Calculated properties

Task: estimate the rev-vdW-DF2 result for the reaction MoCl* + H* → Mo* + HCl* on Mo/Si-terminated tetragonal MoSi2(110) (remark: this method missed its lab check; a lower minimum lies just before the saddle).
Answer: activation barrier from the separately adsorbed reactants 2.08 eV

Q: What does PBEsol ΔSCF on r2SCAN+rVV10 geometries give for a C atom (bonded to 3 H and N) of intact adsorbed MeNH2 on adsorbate-free CoSi2(111) cut to expose an intact Si-Co-Si sandwich layer (θ = 0.91 nm⁻²) (remark: not checked against measurements)?
A: The core-level C 1s binding-energy shift (relative to C bonded to 3 H and N in gaseous MeNH2, after adding the adsorbate-free surface's work function) is -0.25 eV.

Q: What does HSE06 on r2SCAN geometries give for an In atom (bonded to 5 O; 3.38 Å from the defect) at an O vacancy (charge +2; the missing O was bonded to 3 In and 1 Zn; nearest metals Zn at 1.9 Å, In at 2.1 Å, In at 2.4 Å, In at 2.9 Å and In at 3.3 Å) in amorphous oxide of In and Zn in the atomic ratio 2:1 (remark: such values missed their lab check, which had only other elements; a learned potential made the glass; includes a lasting rearrangement of the glass)?
A: The quadrupole coupling C_Q of ¹¹⁵In is -210 MHz.

Task: estimate the B2GP-PLYP-D3(BJ)//ωB97X-D3(BJ) result for dissociative electron capture by gaseous CClBrI2 to give CBrI2 + Cl⁻ (remark: not checked against measurements).
Answer: thermochemical threshold energy at 0 K -0.71 eV

Task: estimate the ωB97M-V//ωB97X-D3(BJ) result for the gas-phase ion-pair formation e⁻ + AlFCl2 → AlFCl⁺ + Cl⁻ + e⁻ (remark: not checked against measurements).
Answer: thermochemical threshold energy at 0 K 9.55 eV

Task: estimate the transition-state theory on r2SCAN+rVV10 result for the reaction Ru(tmm)(CO)3 → Ru(tmm)(CO)2* + CO* (Ru(tmm)(CO)3 = tricarbonyl(trimethylenemethane)ruthenium) at a full inhibitor layer of aniline (bound by aniline → C6H6N* + ½ H2; 2.0 per nm²), less one molecule per cell, on clean cobalt (0001) surface (A = 1.47 nm², P = 10 Pa) (remark: not checked against measurements; from a constrained structure, not a true saddle; with estimated vibrations).
Answer: log10 of the reaction probability per collision (250 °C) 0.0

Q: What does r2SCAN + T-matrix and Boltzmann transport give for an interstitial aluminum atom (Al_i) in cubic GaAs (charge state +1, free-carrier scattering neglected, defect concentration 1 × 10²⁰ cm⁻³) (remark: this method missed its lab check on dopants that give free carriers; the defect's scattering is probably a little low)?
A: The reduction of the lattice thermal conductivity at 300 K is 47 % and the added thermal resistivity at 300 K is 21 m K/kW.

Task: estimate the PBEsol on r2SCAN+rVV10 geometries result for Sr_Al at the 180° (10-10) domain wall in wurtzite AlN (inversion boundary IDB* with zigzag structure, defect with q = -1, periodic wall area 93 Å² per defect, wall moved without bending) (remark: not checked against measurements; uncorrected for its images' field, which can attract the wall).
Answer: barrier for the wall to step through the defect (easier direction) 3.207 eV, barrier for the wall to step through the defect (harder direction) 3.480 eV, highest overall climb for the wall to pass the defect (easier direction) 3.399 eV and highest overall climb for the wall to pass the defect (harder direction) 3.480 eV

Task: estimate the LDA on r2SCAN+rVV10 geometries result for a free-standing (101) slab of tetragonal (P42/nmc) HfO2 with 5 cation layers (planes indexed in a 3.6 × 3.6 × 5.2 Å lattice, strained by +3% along both in-plane axes, bare surfaces, constrained to retain its symmetry) (remark: not checked against measurements; keeps its phase only while its symmetry is held).
Answer: surface energy (mean of both faces, relative to the equally strained crystal) 1.7 J/m2, energy relative to the bulk monoclinic (P21/c) phase without strain 683.7 meV per cation and magnitude of the difference between its faces' vacuum levels 0.00 eV

Task: estimate the LAK result for Al4Li9 [C2/m] (relaxed using the r2SCAN functional, b the shortest axis and a the longest).
Answer: mean Fermi velocity 7.65 ×10⁵ m/s

Task: estimate the r2SCAN+rVV10 result for a (11-20) slab in vacuum with 3 cation layers cleaved from bulk wurtzite AlN (space group P6_3mc) (unpassivated) (remark: the same calculation in HSE06 missed its lab check; the k-mesh can miss a band edge).
Answer: ionisation energy (from the bulk band edge, mean of both faces) 5.97 eV

Task: estimate the HSE06 result for an interstitial cobalt atom (Co_i) in 4H-SiC (spin-polarized, total moment 2 μB at charge state +1 and 1 μB at charge state 0, not the lowest-energy structure but a metastable one at charge state 0) (remark: one charge is never the lowest (negative U); a lower electronic state was found; the carrier changes its orbital on the way; one vibration describes it poorly; such barriers missed their lab check, and real ones can be far lower).
Answer: classical capture barrier from the configuration-coordinate curves (electron capture at charge +1) 0.05 eV, Marcus capture barrier (electron capture at charge +1) 0.02 eV, classical capture barrier from the configuration-coordinate curves (hole capture at charge 0) 2.50 eV and Marcus capture barrier (hole capture at charge 0) 0.49 eV

Q: What does r2SCAN on r2SCAN+rVV10 geometries give for intact adsorbed SiMe2(NMe2)2 on bare RuAl(110) (coverage 1.00 per nm²)?
A: The work function with the adsorbate is 3.13 eV.

Task: estimate the rev-vdW-DF2//r2SCAN+rVV10 result for the etch step (*O)3Si(OH) + HF(g) + H2O(g) → (*O)2SiF(OH) + *OH + H2O(g) (HF breaking the Si-O back bond, with H2O as the proton's relay) on a-SiO2 slab carrying 1.4 free OH per nm² of surface (four-coordinate Si site, Si-O = 1.62/1.63/1.65/1.66 Å in the initial state, 1.66 Å bond dissociates, 1.45 nm² periodic cell) (remark: not checked against measurements; one patch of a glass that a learned potential made; one site of one small amorphous model; other bonds change too; the surface is metastable, as it has a lower form).
Answer: reaction energy (from the separated reactants to the separated products) -1.74 eV and desorption energy of the gaseous product 0.66 eV

Task: estimate the rev-vdW-DF2//r2SCAN+rVV10 result for the reaction 1/2 H2(g) → H(surface) on initially bare Cu(100), after adsorbing 15.8 H per nm² (1.01 nm² cell) (remark: r2SCAN+rVV10 missed its lab check; a rebuilt layer, which a real surface needn't reach).
Answer: mean reaction energy (from zero up to this coverage) -0.05 eV and mean reaction energy (from 11.8 per nm² up to this coverage) 0.16 eV

Task: estimate the PBEsol result for polar orthorhombic (Pca21) HfO2 with Ti on 12.5% of the cation sites ((001) film at -2% biaxial strain, one quasi-random Hf28Ti4O64 cell) (remark: not checked against measurements).
Answer: lattice constant a 5.104 Å, lattice constant b 4.878 Å and lattice constant c 5.079 Å

Q: What does optB88-vdW//rev-vdW-DF2 give for the reaction CH2CHNCH2* → CH2CNCH2* + H* on Si-terminated NiSi2(111) (remark: the same calculation in rev-vdW-DF2 missed its lab check)?
A: The activation barrier from the adsorbed reactant is 1.41 eV and the energy of the transition state relative to the gas-phase reactant is -0.56 eV.

Q: What does ωB97M-V//ωB97X-D3(BJ) give for the gas-phase oxidative addition Ru(acac)2(CO) + NH3 → RuH(acac)2(NH2)(CO) (acac: acetylacetonate) (remark: this method missed its lab check on activation energies)?
A: The activation enthalpy at 298 K (from separated reactants, singlet path) is 203.7 kJ/mol.

Q: What does PBEsol give for perovskite-phase SrTiO3 with 1 magnesium substituted for titanium and 1 oxygen vacancy for every 8 formula units (lowest-energy configuration found, zero stress, space group P1, pseudocubic axes a ≤ b ≤ c, single-domain response at 0 K and constant strain) (remark: the same calculation in r2SCAN+rVV10 missed its lab check; a very soft mode makes the permittivity uncertain along one axis; functionals disagree over twofold along one direction; the cell is polar, so this may be a frozen ferroelectric's response; omits the quantum motion that keeps real SrTiO3 non-polar)?
A: The lowest principal static permittivity is 193, the middle principal static permittivity is 237 and the highest principal static permittivity is 1090.

Q: What does transition-state theory on r2SCAN+rVV10 give for the reaction N-H* + HfCl4 → N-HfCl3* + HCl at a full inhibitor layer of pivalic acid (bound by tBuCOOH + NH2* → C5H9O2* + NH3; 3.4 per nm²), less one molecule per cell, on amorphous Si3N4, surface groups: 4.3 NH2/nm² + 4.3 NH/nm² (A = 1.16 nm², P = 10 Pa) (remark: not checked against measurements; from a constrained structure, not a true saddle; its edge-sharing tetrahedra may be unusually reactive; one patch of a glass that a learned potential made; the slab has a lower form; the true top may be higher; with estimated vibrations)?
A: The Arrhenius activation energy of the reaction from the adsorbed state (250 °C) is 1.87 eV, the log10 of the prefactor of the reaction from the adsorbed state in s⁻¹ (250 °C) is 13.1, the log10 of the rate constant of the reaction from the adsorbed state in s⁻¹ (250 °C) is -4.9 and the log10 of the reaction probability per collision (250 °C) is -10.4.

Q: What does TASK give for V_Zn in the near-interface region of an amorphous HfO2/amorphous InGaZn4O7 heterostructure (distance from interface 1 into the amorphous InGaZn4O7: 2.2 Å) (remark: one site in one model; a metastable level in HSE06; the glass itself may hold the carrier; the defect moves or rebonds away from this site; includes a wider rearrangement of the stack; the same calculation in HSE06 missed its lab check)?
A: The transition level above valence band of amorphous InGaZn4O7 (+1/0) is 0.41 eV and the transition level above valence band of amorphous InGaZn4O7 (0/-2) is 0.37 eV.

Q: What does ωB97M-V/SMD//B3LYP-D4 with no outer waters give for the reaction [Ni(H2O)6]²⁺ + H2PO4⁻ ⇌ [Ni(H2PO4)(H2O)5]⁺ + H2O in aqueous solution (ligand, in any protonation state: phosphate) (remark: this method missed its lab check; the method's mean absolute error on like measurements is 8.1 log units)?
A: The log10 of the binding constant at 25 °C is 6.1 and the standard Gibbs energy of reaction at 25 °C is -35.0 kJ/mol.

Q: What does RPBE//rev-vdW-DF2 give for the reaction AlCpI* → Al(Cp)* + I* on Al/Ni-terminated NiAl(110) (remark: no saddle was found on the path)?
A: The energy of the proposed path's top above the adsorbed reactant is 0.00 eV.

Task: estimate the rev-vdW-DF2 on r2SCAN+rVV10 geometries result for one Ru atom on a free-standing 1H-WS2 monolayer with an S tetravacancy, two adjacent sites vacant in both the top and bottom faces (remark: the same calculation in r2SCAN+rVV10 missed its lab check).
Answer: binding energy (at its deepest site, against the free atom, positive if bound) 5.15 eV, energy relative to the free atom (at the transition state for passing through) -3.47 eV, energy relative to an adatom on the pristine sheet (at its deepest site) -2.28 eV and energy relative to an adatom on the pristine sheet (at the transition state for passing through) -0.60 eV

Q: What does a collision-limit estimate on ωB97M(2)//PBE0-D3(BJ) give for the gas-phase reaction Sb(SMe)3 → Sb(SMe)2 + SMe (remark: not checked against measurements)?
A: The log10 of an upper bound on the high-pressure rate constant in s⁻¹ (200 °C) is -8.2, the log10 of an upper bound on the high-pressure rate constant in s⁻¹ (300 °C) is -3.5 and the log10 of an upper bound on the high-pressure rate constant in s⁻¹ (400 °C) is -0.2.

Q: What does RPBE//rev-vdW-DF2 give for AlBr2Cl* → AlBr2* + Cl* on Al/Sc-terminated Al3Sc(111) (remark: this method puts whole depositions too far uphill)?
A: The reaction energy (each species adsorbed separately) is -0.15 eV.

Task: estimate the r2SCAN result for an O atom (bonded to 2 Ga and 2 Zn; 2.82 Å from the defect) at interstitial H (charge -1; as a hydroxyl; nearest metals Ga at 2.4 Å, Ga at 2.5 Å, Zn at 2.5 Å, Zn at 2.7 Å and In at 2.9 Å) in amorphous InGaZnO4 of low density (5.53 g/cm³) (remark: such values missed their lab check; a learned potential made the glass; metals trap two of the electrons, and in HSE06 such forms are almost never as stable as charge +1; includes a lasting rearrangement of the glass; the sign means little, as η is near 1).
Answer: quadrupole coupling C_Q of ¹⁷O -2.31 MHz and field-gradient asymmetry η 0.99

Task: estimate the ωB97X-D3(BJ) result for gaseous i-C3F7I⁺ (doublet, cation of: heptafluoro-2-iodopropane).
Answer: highest Hirshfeld spin population on one F atom 0.01, lowest Hirshfeld spin population on one C atom 0.00, highest Hirshfeld spin population on one C atom 0.01 and Hirshfeld spin population on the I atom 0.95

Q: What does HISS give for O_i in a-In-Ga-Zn-O (In:Ga:Zn = 1:4:1) (site of a peroxide dumbbell at defect charge 0, one O lying 1.92 and 1.95 Å from two Ga atoms, its partner 2.07 Å from Zn and 2.25 Å from In) (remark: a learned potential made the glass; not checked against measurements, and a related check on crystals missed; one site in one model)?
A: The transition level below conduction band (0/-2) is 1.82 eV and the transition level above valence band (0/-2) is 2.37 eV.

Task: estimate the PBEsol on r2SCAN geometries result for interstitial O (4.3 Å into the amorphous HfO2 from the electrode's outer plane; nearest its centre are O at 0.0 Å, Hf at 1.9 Å and Hf at 1.9 Å) in a stack of a-HfO2 between two TiN(001) contacts (5.2 extra O/nm²) (remark: atoms' shifts narrowly missed their lab check; one small model of the interface; the stack has a lower, rebuilt form; includes a wider rearrangement of the stack; atoms move off their sites).
Answer: initial-state Hf 4f binding-energy shift caused by the defect (one atom 1.9 Å from the defect's centre, the lower in value of 2 sorts there) -0.71 eV, initial-state Hf 4f binding-energy shift caused by the defect (one atom 1.9 Å from the defect's centre, the higher in value of 2 sorts there) -0.22 eV, initial-state O 1s binding-energy shift caused by the defect (one atom 2.5 Å from the defect's centre) -0.76 eV, initial-state O 1s binding-energy shift caused by the defect (one atom 2.8 Å from the defect's centre) -0.34 eV, initial-state O 1s binding-energy shift caused by the defect (one atom 2.9 Å from the defect's centre, the lower in value of 2 sorts there) -0.21 eV and initial-state O 1s binding-energy shift caused by the defect (one atom 2.9 Å from the defect's centre, the higher in value of 2 sorts there) -0.13 eV

Task: estimate the PBEsol result for Be12Ta [I4/mmm] (r2SCAN-relaxed structure).
Answer: mean Fermi velocity 6.92 ×10⁵ m/s

Task: estimate the LAK result for interstitial O in a stack of a-SiO2 between Mo(110) electrodes, O-enriched by 1.8 per nm² (interface 1, 7.6 Å from the electrode's outermost plane, within the amorphous SiO2, 8.9×10¹³ per cm²) (remark: one site in one model; the defect moves or rebonds away from this site; includes another atom's leaving its site; includes a wider rearrangement of the stack; a lone defect's would differ; only one void was searched; not checked against measurements).
Answer: formation energy at the electrode's Fermi level (against O2 molecules) -3.96 eV